Computed values

crystal, symmetry, case, method, remark, formation energy [eV per atom]
La₃Y₅Ge₃Se₅, Cm, -, r²SCAN, doubtful: it includes the strain energy of another functional's geometry, -1.77
HfPtSe₃Te, Cm, "two-dimensional structure, 1 layer thick", LDA, doubtful: it includes the strain energy of another functional's geometry, -0.63
intermetallic RuPt₅Pd₄, P4/mmm, -, GGA-PBEsol, -, -0.03
Ti₂Rh₈Zn₃InGa₂, I4/mmm, -, SG4, doubtful: it includes the strain energy of another functional's geometry, -0.68